According to PET-OMat-S (machine-learned potential), Cl6 Hg1 Mn1 Na2 (space group R3, No. 146) has a V/N of 24.8 Å^3/atom.
According to MS-PBEl, Cr3Cu (space group Cmmm) has a N(E) within ~0.2 eV of EF of 0.766 states/eV per atom and a Fermi-surface average of vF of 3.805 10⁵ m/s.
At the DFT-PBEsol level, Li2 Na2 O2 S2 Zr1 (space group C2/m, No. 12) shows a formation energy per atom of -1.85 eV/atom.
At the BEEF-vdW level, Hf2 Se6 Sn1 (space group C2/m, No. 12) (lattice parameters set to Ti₂SnSe₆ values) shows a calculated minimum direct band gap of 0.700 eV.
At the DFT-r2SCAN level, Co8 Nb3 Pt1 (space group P3m1, No. 156) (under 6 GPa) shows a N(E) within ~0.4 eV of EF of 1.101 states/eV per atom, a spin polarization P close to the Fermi level of -28.23 % and a largest single-site spin moment (m_max) of 1.703 Bohr magnetons.
According to WC, Ge1 In1 Li1 Se4 (space group I4̄, No. 82) has a formation energy per atom of -0.60 eV/atom.
According to optB88-vdW, CoPtZnO4 (space group Imma) has a N(E) within ~0.4 eV of EF of 0.569 states/eV per atom, a spin polarization P close to the Fermi level of -46.87 % and a largest single-site spin moment (m_max) of 2.407 Bohr magnetons.
According to LDA+U, Ag2 Bi2 O4 Se2 Zr1 (space group I4/mmm, No. 139) has a CBM effective mass of 0.21 mₑ.